{"compound": "Au2Ga2O4Si", "space_group": "P1, triclinic", "method": "DFT-r2SCAN", "net spin moment [μ_B/atom]": 0.00}
{"compound": "F8SeSi", "space_group": "P-421m, tetragonal", "method": "r2SCAN+rVV10", "net spin moment [μ_B/atom]": 0.00}
{"compound": "Ru2SiTi2", "space_group": "R3m, rhombohedral", "method": "DFT-r2SCAN", "net spin moment [μ_B/atom]": 0.20}
{"compound": "Bi4Ca4Sn", "space_group": "P3m1, trigonal", "method": "DFT-r2SCAN", "net spin moment [μ_B/atom]": 0.00}